Computed values

The N primary knock-on atom (PKA) in BN (F-43m, #216) (bonded to 4 B, 184-atom cell at 0 K, kicked about 3° off [111], 68° from pointing at a bonded neighbour, on a line that passes 0.2 Å from the B atom 4.7 Å ahead, one trajectory after a recoil of 32.6 eV) was studied in r²SCAN molecular dynamics, where its number of surviving B vacancies equals 0.00, its number of surviving N vacancies equals 1, its number of surviving interstitials, off-site atoms and antisites equals 2, its number of replacement atoms (excluding antisites) equals 0.00 and its final distance of the primary recoil atom from its original lattice site equals 2.2 Å.